Calculated properties

Compound, Space group, System, Method, Result
InYN2, #166, -, GW (G0W0@PBE), computed band gap 2.1 eV
Al10Cu2Co2Ir, #99, "biaxial ε_∥ = +3%, (001) plane", RPBE, atomic volume 17 A^3/atom
PbSiO3, Pm-3m, +6.75% shear strain between [001] and [110], HSE06, computed band gap 2.7 eV
Mg5STe4, #160, -, GGA-PBEsol, harmonic average of the effective mass of holes over crystal directions 0.472 m_0